chalcopyrite silver aluminium sulfide (I-42d) by DFT-r2SCAN (remark: doubtful) -> VRH Poisson's ratio 0.368, aggregate shear-wave velocity VS 2.293 km/s, elastic Debye temperature θD 278.1 K
tetragonal intermetallic ScPd7Ga2 (I4/mmm) by HISS -> calculated bandgap energy 0.00 eV
rhombohedral InAl2N3 (indium aluminum nitride) (R3) by DFT (LDA) -> calculated largest energy gap near the Fermi level 1.978 eV, calculated energy gap between occupied and unoccupied states 1.978 eV
triclinic SnSi6CGe6 (P1), neutral silicon vacancy (V(Si)) (site 3 of 6), 28-atom cell by DFT-HSE06 -> N(E) within ~0.4 eV of EF 0.147 states/eV per atom